Within r²SCAN, Sr2(Se2O5)(SeO3) in P-1 is found to have a band center of the strongest IR absorption of 540 cm^-1, an IIR of the strongest band of 782 km/mol, a ΣI_IR of 6224 km/mol and a maximum polar LO phonon wavenumber of 921 cm^-1.

PaBr4 in I4_1/amd, tetragonal was studied in r2SCAN+rVV10 and HSE06, where its band center of the strongest IR absorption equals 155 cm^-1, its IIR of the strongest band equals 504 km/mol, its ΣI_IR equals 828 km/mol and its maximum polar LO phonon wavenumber equals 213 cm^-1.

Within r2SCAN+rVV10 and r2SCAN, alpha-SnS in Pnma is found to have a band center of the strongest IR absorption of 169 cm^-1, an IIR of the strongest band of 537 km/mol, a ΣI_IR of 1448 km/mol and a maximum polar LO phonon wavenumber of 287 cm^-1.

Within r²SCAN, GaPO2S2 in C2, monoclinic is found to have a band center of the strongest IR absorption of 964 cm^-1, an IIR of the strongest band of 1072 km/mol, a ΣI_IR of 3964 km/mol and a maximum polar LO phonon wavenumber of 1091 cm^-1.

Within r²SCAN, CaZn2P2 in P-3m1, trigonal is found to have a band center of the strongest IR absorption of 272 cm^-1, an IIR of the strongest band of 1578 km/mol, a ΣI_IR of 2612 km/mol and a maximum polar LO phonon wavenumber of 342 cm^-1.

Within r²SCAN, BaSF6 in C2, monoclinic is found to have a band center of the strongest IR absorption of 514 cm^-1, an IIR of the strongest band of 620 km/mol, a ΣI_IR of 3262 km/mol and a maximum polar LO phonon wavenumber of 804 cm^-1.

Sr2Ni(SeO3)2Cl2 in P21/c was studied in r2SCAN+U and HSE06, where its band center of the strongest IR absorption equals 680 cm^-1, its IIR of the strongest band equals 1275 km/mol, its ΣI_IR equals 5283 km/mol and its maximum polar LO phonon wavenumber equals 854 cm^-1.

Sr(BrO3)2·H2O in C2/c, monoclinic was studied in r²SCAN, where its band center of the strongest IR absorption equals 3639 cm^-1, its IIR of the strongest band equals 1408 km/mol, its ΣI_IR equals 5942 km/mol and its maximum polar LO phonon wavenumber equals 3659 cm^-1.

Na3VOS3 in Pnma was studied in r²SCAN, where its band center of the strongest IR absorption equals 890 cm^-1, its IIR of the strongest band equals 530 km/mol, its ΣI_IR equals 2323 km/mol and its maximum polar LO phonon wavenumber equals 918 cm^-1.

BaAg2GeSe3S in Cm, monoclinic was studied in r2SCAN+rVV10 and r2SCAN, where its band center of the strongest IR absorption equals 377 cm^-1, its IIR of the strongest band equals 323 km/mol, its ΣI_IR equals 1407 km/mol and its maximum polar LO phonon wavenumber equals 393 cm^-1.

Ca3CoIrO6 in C2/c was studied in r2SCAN+U and HSE06, where its band center of the strongest IR absorption equals 556 cm^-1, its IIR of the strongest band equals 935 km/mol, its ΣI_IR equals 7207 km/mol and its maximum polar LO phonon wavenumber equals 697 cm^-1.

AlNb3(PO4)6 in R3, rhombohedral was studied in r²SCAN, where its band center of the strongest IR absorption equals 911 cm^-1, its IIR of the strongest band equals 13157 km/mol, its ΣI_IR equals 52274 km/mol and its maximum polar LO phonon wavenumber equals 1328 cm^-1.

MnSn2(BO3)2 in C2/m, monoclinic was studied in r2SCAN+U+rVV10 and HSE06, where its band center of the strongest IR absorption equals 1295 cm^-1, its IIR of the strongest band equals 3390 km/mol, its ΣI_IR equals 8664 km/mol and its maximum polar LO phonon wavenumber equals 1403 cm^-1.

Within r2SCAN+U and PBEsol+U, MgMnZrS4 in Imma, orthorhombic is found to have a band center of the strongest IR absorption of 171 cm^-1, an IIR of the strongest band of 1263 km/mol, a ΣI_IR of 4461 km/mol and a maximum polar LO phonon wavenumber of 390 cm^-1.

Within r²SCAN, Mg6HfO8 in Fm-3m, cubic is found to have a band center of the strongest IR absorption of 342 cm^-1, an IIR of the strongest band of 8152 km/mol, a ΣI_IR of 9504 km/mol and a maximum polar LO phonon wavenumber of 698 cm^-1.

delta′-SrSiO3 in P21/c was studied in r²SCAN, where its band center of the strongest IR absorption equals 897 cm^-1, its IIR of the strongest band equals 524 km/mol, its ΣI_IR equals 3183 km/mol and its maximum polar LO phonon wavenumber equals 1096 cm^-1.